At the RPBE//rev-vdW-DF2 level, the reaction Ir(C2H4)2(acac)* → Ir(C2H4)(acac)* + C2H4* on Ir(211) precovered with 7.7 NH per nm² (1.82 nm² cell, acac: acetylacetonate) (remark: the barrier may be far too high, as the path may not begin at the reactant's lowest pose; the reactant is unbound in this method, so this means little) shows an activation energy from the adsorbed reactant of 0.68 eV.
At the rev-vdW-DF2 level, dissociation of adsorbed AlHCl into AlCl* and H* on Al-terminated NiAl(100) (remark: this method missed its lab check) shows an activation energy from the adsorbed reactant of 0.37 eV.
According to rev-vdW-DF2, the reaction CH3CH2I* → C2H5* + I* on Ru(0001) precovered with 1.9 (Cp) per nm² (1.59 nm² cell) (remark: this method missed its lab check on clean surfaces' barriers; further bonds break past the saddle) has an activation energy from the adsorbed reactant of 0.11 eV and an E_TS − E(separately adsorbed products) of 1.51 eV.
According to RPBE//rev-vdW-DF2, the SiHCl3* → SiCl3* + H* step on Si-terminated CoSi2(111) at a CO precoverage of 3.6 nm⁻² (simulation cell of 1.12 nm² in the surface plane) (remark: the reactant is unbound in this method, so this means little) has an activation energy from the adsorbed reactant of 0.95 eV.
According to r2SCAN+rVV10//rev-vdW-DF2, the reaction H2* → 2 H* on Al/Cu-terminated η2-CuAl(001) (axes b < c < a) (remark: the same calculation in rev-vdW-DF2 missed its lab check) has an activation energy from the adsorbed reactant of 0.64 eV and an E_TS relative to the gas-phase reactant of 0.59 eV.
According to rev-vdW-DF2, the reaction Si2H6* → 2 SiH3* on Si-terminated tetragonal MoSi2(112) precovered with 2.4 (CH3)3CN per nm² (simulation cell of 1.65 nm² in the surface plane) (remark: this method missed its lab check on clean surfaces' barriers) has an activation energy from the adsorbed reactant of 1.31 eV, an E_TS − E(separately adsorbed products) of 1.99 eV and an E_TS relative to the gas-phase reactant of 0.97 eV.
At the rev-vdW-DF2 level, the reaction NiCp(NO)* → Ni(NO)* + (Cp)* on Ni(111) (remark: this method missed its lab check; only an estimate, as no saddle converged) shows an activation energy from the adsorbed reactant of 0.59 eV and an E_TS relative to the gas-phase reactant of -1.59 eV.
At the r2SCAN+rVV10//rev-vdW-DF2 level, the reaction Rh(acac)(cod)* → Rh(CH3C(O)CHC(CH2)O)(cod)* + H* on Rh(111) precovered with 7.6 O per nm² (1.57 nm² cell, acac: acetylacetonate, cod: 1,5-cyclooctadiene) (remark: the same calculation in rev-vdW-DF2 missed its lab check on clean surfaces' barriers; the layer rearranges into a higher form than its reference, and a lower one may exist; the layer has a lower arrangement that the search missed; the search may have missed a lower arrangement of the layer; the slab's lower magnetic state isn't used) shows an activation energy from the adsorbed reactant of 0.55 eV.
At the RPBE//rev-vdW-DF2 level, the CCHCHC(O)CCHCHC* fragmentation step giving CCHCHCCO* + CHCHC* on an Pt(111) slab shows an activation energy from the adsorbed reactant of 0.99 eV.
According to r2SCAN+rVV10//rev-vdW-DF2, the elementary step *SiCl2F2 → *SiClF2 + *Cl on the Ni/Si-terminated (010) facet of NiSi in the cell setting with b < a < c (remark: the same calculation in rev-vdW-DF2 missed its lab check) has an activation energy from the adsorbed reactant of 0.43 eV and an E_TS relative to the gas-phase reactant of 0.05 eV.
At the optB88-vdW//rev-vdW-DF2 level, the reaction Hf(cyclo[CCHCHCHCH])Cl* → HfCl* + cyclo[CCHCHCHCH]* on Hf/N-terminated HfN(100) (remark: the same calculation in rev-vdW-DF2 missed its lab check; the saddle is mainly another motion than the bond's breaking) shows an activation energy from the adsorbed reactant of 2.18 eV.
According to optB88-vdW//rev-vdW-DF2, the reaction Si3H8* → SiH3SiH2* + SiH3* on Ni-terminated δ-Ni2Si(100) (axes b < a < c) precovered with 5.7 Cl per nm² (simulation cell of 1.05 nm² in the surface plane) (remark: the same calculation in rev-vdW-DF2 missed its lab check on clean surfaces' barriers; an adsorbed state may be short-lived; it may split as it lands; only an estimate, as no saddle converged) has an activation energy from the adsorbed reactant of 0.89 eV.
According to r2SCAN+rVV10//rev-vdW-DF2, CH3NH(a) → CH3N(a) + H(a) on RuAl(110)-Al/Ru (remark: the same calculation in rev-vdW-DF2 missed its lab check; the slab's lower magnetic state isn't used) has an activation energy from the adsorbed reactant of 0.63 eV.
According to RPBE//rev-vdW-DF2, the reaction Cu(hfac)(vtms)* → Cu(hfac)* + vtms* on Al-terminated θ-CuAl2(001) precovered with 1.6 hfac per nm² (1.83 nm² cell, hfac: hexafluoroacetylacetonate, vtms: vinyltrimethylsilane, SiC5H12) (remark: the surface itself rearranges; the layer rearranges into a higher form than its reference, and a lower one may exist; further bonds break past the saddle; the reactant is unbound in this method, so this means little) has an activation energy from the adsorbed reactant of 0.77 eV.
According to optB88-vdW//rev-vdW-DF2, the reaction Co(CO)3(NO)* → Co(CO)2(NO)* + CO* on Co/Si-terminated CoSi(100) precovered with 6.8 Cl per nm² (simulation cell of 1.17 nm² in the surface plane) (remark: the same calculation in rev-vdW-DF2 missed its lab check on clean surfaces' barriers; the surface itself rearranges; a bond is so stretched that an adsorbate may be little more than its pieces; the layer rearranges into a higher form than its reference, and a lower one may exist) has an activation energy from the adsorbed reactant of 1.17 eV.
At the r2SCAN+rVV10//rev-vdW-DF2 level, the reaction Si3H8* → SiH3SiH2* + SiH3* on Ru/Si-terminated CsCl-type RuSi(110) precovered with 2.1 tmm per nm² (0.97 nm² cell, tmm: trimethylenemethane) (remark: the same calculation in rev-vdW-DF2 missed its lab check on clean surfaces' barriers; an adsorbate has partly split; it may split as it lands; the barrier may be far too high, as the path may not begin at the reactant's lowest pose; the layer rearranges into a higher form than its reference, and a lower one may exist) shows an activation energy from the adsorbed reactant of 2.28 eV.